Computed values

DFT (PBEsol) gives Pt2Ni2SiGe3 (space group #6) (-0.5% axial strain in the [001] direction) an a of 5.386 Å, a b of 3.574 Å, a lattice parameter c of 5.954 Å, a crystallographic density D_x of 10.92 g/cm^3, a mean nearest-neighbor separation of 2.373 Å and a minimum first-shell coordination distance d_min of Pt of 2.409 Å. DFT (PBE) gives WNb2C3 (space group #164) (ε_biax = +1% in the (0001) plane) an a of 3.176 Å, a lattice parameter c of 7.637 Å, a crystallographic density D_x of 10.10 g/cm^3, a mean nearest-neighbor separation of 2.222 Å, a minimum first-shell coordination distance d_min of W of 2.203 Å and a largest W–ligand distance in the first coordination shell of 2.203 Å. DFT (PBEsol) gives ordered Ta0.25Nb0.75N (space group #44) (ε_biax = -1.2% in the (001) plane) an a of 2.919 Å, a b of 10.90 Å, a lattice parameter c of 5.158 Å, a crystallographic density D_x of 10.43 g/cm^3, a mean nearest-neighbor separation of 2.174 Å and a minimum first-shell coordination distance d_min of Nb of 2.177 Å. DFT (PBEsol) predicts that ordered Si0.25Ge0.75O2 (space group #71) has an a of 5.674 Å, a b of 6.167 Å, a lattice parameter c of 6.188 Å, a crystallographic density D_x of 5.736 g/cm^3 and a mean nearest-neighbor separation of 1.831 Å. r2SCAN meta-GGA gives NaLi2Sb (space group #225) an a of 6.818 Å, a crystallographic density D_x of 3.324 g/cm^3 and a mean nearest-neighbor separation of 2.952 Å. rev-vdW-DF2 gives HfSnS4 (space group P-3m1) an a of 3.647 Å, a lattice parameter c of 11.72 Å, a crystallographic density D_x of 5.233 g/cm^3 and a mean nearest-neighbor separation of 2.567 Å. PBE+U predicts that Ag3Co3MnO8 (space group R-3m) has an a of 5.730 Å and a lattice parameter c of 17.82 Å. DFT (PBEsol) predicts that GaAl3As4 (space group Amm2) has an a of 4.019 Å, a b of 8.032 Å, a lattice parameter c of 11.34 Å, a crystallographic density D_x of 4.085 g/cm^3 and a mean nearest-neighbor separation of 2.458 Å. DFT (PBEsol) predicts that hafnium germanate (space group #113) has an a of 4.614 Å, a lattice parameter c of 6.130 Å, a crystallographic density D_x of 8.018 g/cm^3 and a mean nearest-neighbor separation of 1.934 Å. DFT (PBE) gives TaW2N3 (space group #190) (ε_biax = +1.2% in the (0001) plane) an a of 5.083 Å, a lattice parameter c of 5.735 Å, a crystallographic density D_x of 15.29 g/cm^3, a mean nearest-neighbor separation of 2.219 Å, a minimum first-shell coordination distance d_min of Ta of 2.220 Å and a largest Ta–ligand distance in the first coordination shell of 2.220 Å. rev-vdW-DF2 gives W2Mo2SeTe7 (space group P3m1) (-2% biaxial strain in the (0001) plane) an a of 3.446 Å, a lattice parameter c of 28.27 Å, a crystallographic density D_x of 8.748 g/cm^3, a mean nearest-neighbor separation of 2.699 Å, a minimum first-shell coordination distance d_min of W of 2.565 Å and a largest W–ligand distance in the first coordination shell of 2.736 Å. r2SCAN meta-GGA predicts that a sheet of TiPt2S2Se4 (+2% uniaxial strain along a shortest lattice vector) has an a of 3.678 Å, a b of 18.17 Å, a mean nearest-neighbor separation of 2.445 Å, a height difference Δz between the highest and lowest atoms of 3.106 Å, a minimum first-shell coordination distance d_min of Se of 2.471 Å and a largest Se–ligand distance in the first coordination shell of 2.649 Å. When Pt3Ag (Pm-3m) is measured, a = 3.9 Å (AuCu3 I type (L1_2)). DFT (PBEsol) predicts that L12 Pt3Ag (space group Pm-3m) has an a of 3.940 Å, a crystallographic density D_x of 18.82 g/cm^3, a mean nearest-neighbor separation of 2.786 Å, a minimum first-shell coordination distance d_min of Ag of 2.786 Å and a largest Ag–ligand distance in the first coordination shell of 2.786 Å. PBE+U predicts that LiSr2Fe3O6 (space group #69) has an a of 8.395 Å, a b of 11.42 Å and a lattice parameter c of 13.93 Å. DFT (PBE) gives AuIn (space group #123) (initial space group P4/mmm) an a of 3.783 Å, a lattice parameter c of 2.978 Å, a crystallographic density D_x of 12.15 g/cm^3, a mean nearest-neighbor separation of 2.978 Å and a shortest distance between gold and a neighbouring atom of 2.978 Å. DFT (PBE) predicts that a two-dimensional structure of vanadium diselenide has an a of 3.341 Å, a mean nearest-neighbor separation of 2.506 Å, a height difference Δz between the highest and lowest atoms of 3.200 Å, a minimum first-shell coordination distance d_min of V of 2.506 Å and a largest V–ligand distance in the first coordination shell of 2.506 Å.